First-principles data

- fluorinated monoclinic ZrO2(-111) surface at a F coverage of 18.0 nm⁻², reaction Zr(SCH3)3* + F* + CH3SH(g) → Zr(SCH3)4* + HF(g) at a top Zr atom (originally bonded to 6 F; already out on the surface, 6.4 Å from its lattice site), in a rebuilt form of the surface, 1.33 nm² cell: rev-vdW-DF2//r²SCAN+rVV10 (remark: not checked against measurements; a state may be metastable; includes a rearrangement of the surface; the surface has many rebuilt forms, and lower ones may exist; the surface is metastable, as it has a lower form) energy of reaction for ligand uptake 0.74 eV